[ωB97X-D3(BJ)] gaseous W(CO)2, name: dicarbonyltungsten: W-C distance (center to ligand) = 1.908 Å, C-W-C angle = 75 degrees
[ωB97X-D3(BJ)] gaseous W(tBu)F5⁻, doublet, anion of: (tert-butyl)pentafluorotungsten: W-C distance (center to ligand) = 2.202 Å, shortest W-F distance (center to ligand) = 1.867 Å, longest W-F distance (center to ligand) = 1.966 Å, smallest C-W-F angle = 82 degrees, largest C-W-F angle = 165 degrees, smallest F-W-F angle = 83 degrees
[ωB97X-D3(BJ)] gaseous W(CO)2⁺, quartet, cation of: dicarbonyltungsten (remark: a ground state's spin is unsure): W-C distance (center to ligand) = 1.988 Å, C-W-C angle = 88 degrees
[PBE0-D3(BJ)] gaseous WMeF5: W-C distance (centre to ligand) = 2.106 Å, shortest W-F distance (centre to ligand) = 1.838 Å, longest W-F distance (centre to ligand) = 1.850 Å, intrinsic atomic orbital charge on the central W = 2.35 e, Bader charge on the central W = 3.28 e
[ωB97X-D3(BJ)] gaseous W(CO)2(PH3), name: dicarbonyl(phosphine)tungsten: W-C distance (center to ligand) = 1.896 Å, W-P distance = 2.292 Å, C-W-C angle = 86 degrees, C-W-P angle = 86 degrees
[ωB97X-D3(BJ)] gas-phase ligand exchange WH2Cp2 + Al(CH3)3 → WH(CH3)Cp2 + AlH(CH3)2: W-C distance (new bond in the first product) = 2.24 Å, W-C Mayer bond order (new bond in the first product) = 0.98, Hirshfeld charge on the W in the first product = 0.25 e, Al-H distance (new bond in the second product) = 1.59 Å, Al-H Mayer bond order (new bond in the second product) = 0.94, Hirshfeld charge on the Al in the second product = 0.55 e
[ωB97X-D3(BJ)] gaseous W(CO)(PH3), name: carbonyl(phosphine)tungsten: W-C distance = 1.873 Å, W-P distance = 2.311 Å, C-W-P angle = 77 degrees
[ωB97X-D3(BJ)] gaseous W(CO)(NO), name: carbonyl(nitrosyl)tungsten: W-C distance = 1.911 Å, W-N distance = 1.750 Å, C-W-N angle = 88 degrees